First-principles data

According to r2SCAN+rVV10, C1 N2 Ni1 in R3̄m (ε_biax = -4.5% in the (0001) plane) has a largest on-site spin moment of 1.460 μB, an energy relative to the unstrained structure of 27.88 meV per atom and an avg. in-plane stress (+ = tension) of -10.92 GPa.
At the DFT-HSE06 level, Br6 Cu2 Ru1 in R3̄ shows a largest on-site spin moment of 0.860 μB.
At the DFT-r2SCAN level, Br4 I2 Rb2 V1 in C2/m shows a largest on-site spin moment of 1.118 μB.
At the TPSSh level, F3 In1 V1 in Pm3̄m shows a largest on-site spin moment of 2.663 μB.